## Hf<sub>3</sub>Zn<sub>3</sub>N [#227], substitutional Nb on the Hf site, 1 in 12
PBEsol results
density of states within about 0.4 eV of the Fermi level: 0.573 states/eV per atom